DFT results

crystal  system  method  remark  IR intensity per cell with the field normal to the surface [km/mol]
clean Si(111)-2×2 with adatoms  band of the umbrella of BH3 bonded to Si (one mode per cell) at the reacting site after the step B2H6(g) → BH3* + BH3(g) (at an adatom and the nearest rest atom (bare Si and bare Si)), 1.5 nm² surface cell  DFT (PBEsol)  not checked against measurements; the product may have lower forms  31
Q³ α-cristobalite SiO2(101) surface (4.9 SiOH nm⁻²)  band of the Si-O stretch of OH bonded to Si (mixed with the bend of OH bonded to Si; motion of the slab's own bonds; 4 modes per cell) at the reacting site before the step O-H* + RuCp2 → O-Ru(C5H5)* + CpH, 1.6 nm² surface cell  r2SCAN+rVV10  not checked against measurements  370